Calculated properties

* GeNNi2Sr2 [Immm, no. 71]: r²SCAN electrons per atom (filled shells, N 2p) 4.5, band centre from the Fermi level (filled shells, N 2p) -4.00 eV
* Ge5Si11 [Cm, no. 8]: r²SCAN electrons per atom (filled shells, Ge 4s) 1.3, band centre from the valence band top (filled shells, Ge 4s) -9.33 eV, electrons per atom (filled shells, Ge 4p) 2.8, band centre from the valence band top (filled shells, Ge 4p) -3.64 eV, electrons per atom (filled shells, Si 3p) 2.8, band centre from the valence band top (filled shells, Si 3p) -3.82 eV
* LiPaBr5 (lithium protactinium bromide) [C2/c, no. 15]: r2SCAN+rVV10 electrons per atom (filled shells, Pa 6d) 2.2, electrons per atom (filled shells, Pa 5f) 1.8, band centre from the valence band top (filled shells, Pa 5f) -1.22 eV, electrons per atom (filled shells, Br 4p) 5.3, band centre from the valence band top (filled shells, Br 4p) -3.27 eV
* Y-Ni-Cu compound Y2Ni5Cu5 [Pmmm, no. 47]: r²SCAN electrons per atom (filled shells, Y 4d) 2.2, band centre from the Fermi level (filled shells, Y 4d) -2.80 eV, electrons per atom (filled shells, Ni 3d) 8.9, band centre from the Fermi level (filled shells, Ni 3d) -1.56 eV, electrons per atom (filled shells, Cu 3d) 9.7, band centre from the Fermi level (filled shells, Cu 3d) -3.21 eV
* Ba-Pt compound Ba2Pt [P-3m1, no. 164]: r2SCAN+rVV10 electrons per atom (filled shells, Ba 5p) 6.0, band centre from the Fermi level (filled shells, Ba 5p) -14.12 eV, electrons per atom (filled shells, Pt 5d) 9.5, band centre from the Fermi level (filled shells, Pt 5d) -2.96 eV
* La3Mg3IrPd2 [P-62m]: r²SCAN electrons per atom (filled shells, Pd 4d) 9.3, band centre from the Fermi level (filled shells, Pd 4d) -3.39 eV
* C4CsKN6 [C2/c, no. 15]: r²SCAN electrons per atom (filled shells, N 2p) 3.8, band centre from the valence band top (filled shells, N 2p) -3.02 eV
* Li-Rh-Al compound Li2RhAl [F-43m, no. 216]: r²SCAN electrons per atom (filled shells, Rh 4d) 8.7, band centre from the Fermi level (filled shells, Rh 4d) -2.31 eV, electrons per atom (filled shells, Al 3p) 2.3, band centre from the Fermi level (filled shells, Al 3p) -2.59 eV
* orthorhombic perovskite O3RhTb: r²SCAN electrons per atom (filled shells, Tb 5d) 1.2, band centre from the valence band top (filled shells, Tb 5d) -4.55 eV, electrons per atom (filled shells, Rh 4d) 7.3, band centre from the valence band top (filled shells, Rh 4d) -2.72 eV, electrons per atom (filled shells, O 2p) 4.9, band centre from the valence band top (filled shells, O 2p) -4.10 eV
* Zr6Pd7Ga16 [Fm-3m]: r²SCAN electrons per atom (filled shells, Zr 4d) 3.1, band centre from the Fermi level (filled shells, Zr 4d) -2.04 eV, electrons per atom (filled shells, Pd 4d) 9.2, band centre from the Fermi level (filled shells, Pd 4d) -4.20 eV, electrons per atom (filled shells, Ga 4s) 1.0, band centre from the Fermi level (filled shells, Ga 4s) -7.14 eV
* AgRhS2 (silver rhodium sulfide) [R3m, no. 160]: r²SCAN electrons per atom (filled shells, Ag 4d) 9.8, band centre from the valence band top (filled shells, Ag 4d) -3.68 eV, electrons per atom (filled shells, Rh 4d) 7.8, band centre from the valence band top (filled shells, Rh 4d) -2.55 eV, electrons per atom (filled shells, S 3p) 4.5, band centre from the valence band top (filled shells, S 3p) -3.73 eV
* Ti5NbC4 (titanium niobium carbide) [C2/m, no. 12]: r²SCAN electrons per atom (filled shells, Ti 3d) 2.8, band centre from the Fermi level (filled shells, Ti 3d) -2.40 eV, electrons per atom (filled shells, Nb 4d) 4.0, electrons per atom (filled shells, C 2p) 3.4, band centre from the Fermi level (filled shells, C 2p) -3.71 eV
* Y-Ir-Ga compound YIrGa3 [P2_1/m, no. 11]: r²SCAN electrons per atom (filled shells, Ga 4p) 2.1, band centre from the Fermi level (filled shells, Ga 4p) -3.51 eV
* C3H8ON2 [P2_12_12, no. 18]: r2SCAN+rVV10 electrons per atom (filled shells, C 2p) 2.7, band centre from the valence band top (filled shells, C 2p) -5.30 eV, electrons per atom (filled shells, H 1s) 0.7, band centre from the valence band top (filled shells, H 1s) -5.91 eV, electrons per atom (filled shells, O 2p) 4.8, band centre from the valence band top (filled shells, O 2p) -2.79 eV
* ZnFeF4 (zinc iron fluoride) [Cmmm, no. 65]: r2SCAN+U electrons per atom (filled shells, Zn 3d) 10, band centre from the valence band top (filled shells, Zn 3d) -5.64 eV, electrons per atom (filled shells, Fe 3d) 6.1, band centre from the valence band top (filled shells, Fe 3d) -3.31 eV, electrons per atom (filled shells, F 2p) 5.8, band centre from the valence band top (filled shells, F 2p) -5.54 eV
* ScCo3Ge2 (scandium cobalt germanide) [C2/m, no. 12]: r²SCAN electrons per atom (filled shells, Ge 4p) 3.2, band centre from the Fermi level (filled shells, Ge 4p) -3.77 eV
* ScAuP2 [P4/nmm]: r²SCAN electrons per atom (filled shells, Sc 3d) 1.9, band centre from the Fermi level (filled shells, Sc 3d) -2.46 eV, electrons per atom (filled shells, Au 5d) 9.7, band centre from the Fermi level (filled shells, Au 5d) -4.75 eV, electrons per atom (filled shells, P 3p) 3.7, band centre from the Fermi level (filled shells, P 3p) -3.22 eV
* LiNiO10Si4 [P2/c, no. 13]: r2SCAN+U electrons per atom (filled shells, Ni 3d) 7.8, band centre from the valence band top (filled shells, Ni 3d) -4.40 eV, electrons per atom (filled shells, Si 3p) 0.9, band centre from the valence band top (filled shells, Si 3p) -4.84 eV, electrons per atom (filled shells, O 2p) 5.2, band centre from the valence band top (filled shells, O 2p) -2.94 eV
* Pb3SnI2Br6 [C2/m]: r2SCAN+rVV10 electrons per atom (filled shells, I 5p) 5.3, band centre from the valence band top (filled shells, I 5p) -1.58 eV, electrons per atom (filled shells, Br 4p) 5.4, band centre from the valence band top (filled shells, Br 4p) -2.20 eV
* Y-Ni-Pd compound Y2Ni2Pd [Immm, no. 71]: r²SCAN electrons per atom (filled shells, Y 4d) 2.1, band centre from the Fermi level (filled shells, Y 4d) -2.34 eV, electrons per atom (filled shells, Ni 3d) 8.9, band centre from the Fermi level (filled shells, Ni 3d) -1.80 eV, electrons per atom (filled shells, Pd 4d) 9.3, band centre from the Fermi level (filled shells, Pd 4d) -3.19 eV
* Ba2MgB2S6 [C2/m]: r²SCAN electrons per atom (filled shells, Ba 5p) 6.0, band centre from the valence band top (filled shells, Ba 5p) -12.13 eV, electrons per atom (filled shells, B 2p) 2.3, electrons per atom (filled shells, S 3p) 4.9, band centre from the valence band top (filled shells, S 3p) -2.29 eV
* Rb2Co[B6O7(OH)6]2·4H2O [P-1, no. 2]: r2SCAN+U electrons per atom (filled shells, Rb 4p) 6.0, band centre from the valence band top (filled shells, Rb 4p) -8.78 eV, electrons per atom (filled shells, Co 3d) 7.2, band centre from the valence band top (filled shells, Co 3d) -1.93 eV, electrons per atom (filled shells, H 1s) 0.4, band centre from the valence band top (filled shells, H 1s) -7.18 eV
* C2H6CuISe [P2_1/c, no. 14]: r2SCAN+rVV10 electrons per atom (filled shells, Cu 3d) 9.8, band centre from the valence band top (filled shells, Cu 3d) -1.48 eV, electrons per atom (filled shells, C 2p) 3.4, electrons per atom (filled shells, H 1s) 0.6, band centre from the valence band top (filled shells, H 1s) -6.43 eV, electrons per atom (filled shells, Se 4p) 4.0
* AsO6ScZn2 [C2/c, no. 15]: r²SCAN electrons per atom (filled shells, Zn 3d) 9.9, band centre from the valence band top (filled shells, Zn 3d) -4.16 eV, electrons per atom (filled shells, Sc 3d) 1.2, band centre from the valence band top (filled shells, Sc 3d) -2.81 eV, electrons per atom (filled shells, As 4s) 0.6, band centre from the valence band top (filled shells, As 4s) -9.33 eV
* Lu-Ru-Pd compound Lu3Ru2Pd [P4/mmm, no. 123]: r²SCAN electrons per atom (filled shells, Pd 4d) 9.3, band centre from the Fermi level (filled shells, Pd 4d) -3.41 eV
* La2RhIr3As4 (lanthanum rhodium iridium arsenide) [P-4m2, no. 115]: r²SCAN electrons per atom (filled shells, La 5d) 2.2, band centre from the Fermi level (filled shells, La 5d) -2.94 eV, electrons per atom (filled shells, La 4f) 0.2, band centre from the Fermi level (filled shells, La 4f) -2.00 eV, electrons per atom (filled shells, Rh 4d) 8.2, band centre from the Fermi level (filled shells, Rh 4d) -2.78 eV
* ZnPd2AuO6 (zinc palladium gold oxide) [Cmmm, no. 65]: r²SCAN electrons per atom (filled shells, Zn 3d) 10, band centre from the Fermi level (filled shells, Zn 3d) -5.94 eV, electrons per atom (filled shells, Pd 4d) 8.0, band centre from the Fermi level (filled shells, Pd 4d) -4.39 eV, electrons per atom (filled shells, Au 5d) 8.7, band centre from the Fermi level (filled shells, Au 5d) -5.72 eV
* CsAcMgS3 (cesium actinium magnesium sulfide) [P2_1/m, no. 11]: r2SCAN+rVV10 electrons per atom (filled shells, Cs 5p) 6.0, band centre from the valence band top (filled shells, Cs 5p) -7.30 eV, electrons per atom (filled shells, Ac 6d) 1.8, electrons per atom (filled shells, Ac 5f) 0.5, band centre from the valence band top (filled shells, Ac 5f) -1.89 eV, electrons per atom (filled shells, S 3p) 5.0
* ZrNi12In3 [P4/mmm]: r²SCAN electrons per atom (filled shells, In 5p) 2.5, band centre from the Fermi level (filled shells, In 5p) -4.04 eV
* Ca3CeV4O12 (calcium cerium vanadium oxide) [Pm, no. 6]: r2SCAN+U electrons per atom (filled shells, Ce 5d) 1.2, band centre from the Fermi level (filled shells, Ce 5d) -5.14 eV, electrons per atom (filled shells, Ce 4f) 1.1, band centre from the Fermi level (filled shells, Ce 4f) -0.74 eV, electrons per atom (filled shells, V 3d) 3.0, band centre from the Fermi level (filled shells, V 3d) -4.07 eV
* NiRh6Ga5 [Immm]: r²SCAN electrons per atom (filled shells, Ni 3d) 8.7, band centre from the Fermi level (filled shells, Ni 3d) -2.24 eV, electrons per atom (filled shells, Rh 4d) 8.4, band centre from the Fermi level (filled shells, Rh 4d) -2.97 eV, electrons per atom (filled shells, Ga 4s) 1.0, band centre from the Fermi level (filled shells, Ga 4s) -8.00 eV
* Cr-Pd-Au compound Cr3Pd12Au [P4/mmm, no. 123]: r²SCAN electrons per atom (filled shells, Cr 3d) 4.8, band centre from the Fermi level (filled shells, Cr 3d) -1.87 eV, electrons per atom (filled shells, Pd 4d) 9.3, band centre from the Fermi level (filled shells, Pd 4d) -2.69 eV, electrons per atom (filled shells, Au 5d) 9.7, band centre from the Fermi level (filled shells, Au 5d) -4.07 eV